Formula & Case & Theory & Remark & Result \\
\hline
a-SiO$_2$ with a surface OH coverage of 4.1 per nm² & reaction [CHO2]* + Ru(EtCp)2 → EtCp* + [CHO2]Ru(EtCp) (Ru(EtCp)2 = bis(ethylcyclopentadienyl)ruthenium) at a full inhibitor layer of HCOOH (bound by HCOOH + OH* → CHO2* + H2O; 4.1 per nm²), less one molecule per cell,, 1.45 nm² supercell, gas pressure 10 Pa & transition-state theory on optB88-vdW//r2SCAN+rVV10 & not checked against measurements; from a constrained structure, not a true saddle; one patch of a glass that a learned potential made; the constraint may raise the top; the separated products may be too high; the slab has a lower form; with estimated vibrations & log10 of the net rate per site in s⁻¹, ignoring competing reactions (150 °C) -31.6; log10 of the net rate per site in s⁻¹, ignoring competing reactions (250 °C) -26.2; log10 of the net rate per site in s⁻¹, ignoring competing reactions (350 °C) -22.5 \\
a-HfO$_2$ with a surface OH coverage of 6.7 per nm² & reaction O-H* + Hf(MeCp)2Me(OMe) → O-Hf(MeCp)2Me* + MeOH (Hf(MeCp)2Me(OMe) = methoxo(methyl)bis(methylcyclopentadienyl)hafnium) at a full inhibitor layer of bis(dimethylamino)dimethylsilane (bound by SiMe2(NMe2)2 + H* → SiC4H12N* + C2H7N; 1.7 per nm²), 1.19 nm² supercell, gas pressure 10 Pa & transition-state theory on ωB97M-V//r2SCAN+rVV10 & not checked against measurements; a product has no bond to the surface, and might desorb; a surface atom is drawn up, over an unknown barrier; from a constrained structure, not a true saddle; one patch of a glass that a learned potential made; with estimated vibrations & log10 of the net rate per site in s⁻¹, ignoring competing reactions (150 °C) -19.6; log10 of the net rate per site in s⁻¹, ignoring competing reactions (250 °C) -15.8; log10 of the net rate per site in s⁻¹, ignoring competing reactions (350 °C) -13.3 \\
a-Al$_2$O$_3$ with a surface OH coverage of 7.2 per nm² & reaction O-H* + Ru(tmm)(CO)3 → O-Ru(CO)3(tmm·H)* (Ru(tmm)(CO)3 = tricarbonyl(trimethylenemethane)ruthenium) at a full inhibitor layer of aniline (bound by aniline + OH* → C6H6N* + H2O; 4.5 per nm²), 1.11 nm² supercell, gas pressure 10 Pa & transition-state theory on rev-vdW-DF2//r2SCAN+rVV10 & not checked against measurements; from a constrained structure, not a true saddle; one patch of a glass that a learned potential made; the final products' energy is unknown; the slab has a lower form; with estimated vibrations & log10 of the net rate per site in s⁻¹, ignoring competing reactions (150 °C) -99.6; log10 of the net rate per site in s⁻¹, ignoring competing reactions (250 °C) -80.9; log10 of the net rate per site in s⁻¹, ignoring competing reactions (350 °C) -68.2 \\
bare Ru(0001) & reaction phenol → C6H5O* + H* (by C-H scission), 1.01 nm² cell, gas at 10 Pa & transition-state theory on optB88-vdW//r2SCAN+rVV10 & r2SCAN+rVV10 missed its lab check on sticking probabilities; assumes that the H is carried off; with estimated vibrations & log10 of the net rate per site in s⁻¹, ignoring competing reactions (150 °C) 4.0; log10 of the net rate per site in s⁻¹, ignoring competing reactions (250 °C) 4.4; log10 of the net rate per site in s⁻¹, ignoring competing reactions (350 °C) 4.3; log10 of the net rate per site in s⁻¹, ignoring competing reactions (450 °C) 4.3 \\
a-Si$_3$N$_4$ slab terminated by NH$_2$ (4.3 nm⁻²) and NH (4.3 nm⁻²) & reaction [C6H5S]* + MoCl5 → Cl* + [C6H5S]MoCl4 at a full inhibitor layer of benzenethiol (bound by PhSH + NH2* → C6H5S* + NH3; 3.4 per nm²), less one molecule per cell,, 1.16 nm² supercell, gas pressure 10 Pa & transition-state theory on optB88-vdW//r2SCAN+rVV10 & not checked against measurements; from a constrained structure, not a true saddle; its edge-sharing tetrahedra may be unusually reactive; its electronic state is in doubt; one patch of a glass that a learned potential made; the slab has a lower form; with estimated vibrations & log10 of the net rate per site in s⁻¹, ignoring competing reactions (250 °C) -9.8; log10 of the net rate per site in s⁻¹, ignoring competing reactions (400 °C) -8.1; log10 of the net rate per site in s⁻¹, ignoring competing reactions (550 °C) -7.0 \\
W (110), bare & reaction Ru(tmm)(CO)3 → Ru(tmm)(CO)2* + CO* (Ru(tmm)(CO)3 = tricarbonyl(trimethylenemethane)ruthenium) at a full inhibitor layer of butanethiol (bound by BuSH → C4H9* + S* + ½ H2; 2.7 per nm²), less one molecule per cell,, 1.48 nm² supercell, gas pressure 10 Pa & transition-state theory on rev-vdW-DF2//r2SCAN+rVV10 & not checked against measurements; an unconfirmed saddle; the inhibitors move aside, over an unknown barrier; the product can fall back, so it assumes a further step that takes 1 s; with estimated vibrations & log10 of the net rate per site in s⁻¹, ignoring competing reactions (150 °C) -2.9; log10 of the net rate per site in s⁻¹, ignoring competing reactions (250 °C) -2.5; log10 of the net rate per site in s⁻¹, ignoring competing reactions (350 °C) -2.2 \\